Calculated properties

Within r2SCAN+rVV10, polar orthorhombic (Pca21) HfO2 with Y on 6.25% of the cation sites and Nb on 6.25% of the cation sites (clamped to the polar phase's (001) plane at -2% biaxial strain, in its own lowest orientation, one quasi-random Hf28Y2Nb2O64 cell) is found to have a mean Bader net atomic charge on yttrium of 2.25 e, a mean Bader net atomic charge on hafnium of 2.73 e, a mean Bader net atomic charge on niobium of 2.88 e and a mean Bader net atomic charge on oxygen of -1.35 e.